formula & case & theory & remark & bond length d(Si-O) [angstrom] & shortest Si–C bond [angstrom] & maximum Si–C bond length [angstrom] & length of the Si-O bond to the adsorbed species [angstrom] \\
\hline
α-cristobalite SiO$_2$(101) surface with 2.4 OSi(CH3)3 and 2.4 OH groups per nm² & surface Si atom (bonded to O and 2 C, and to O of the adsorbate; 1.4 Å below the adsorbate-free surface's top heavy atom) beside reacted RuO4 (turned into CH3O4Ru (with CH3 from the slab, on Si)), surface concentration Γ = 0.61 nm⁻² & r²SCAN+rVV10 & one of several forms of this termination; other products may be lower & 1.65 & 1.85 & 1.86 & 1.66 \\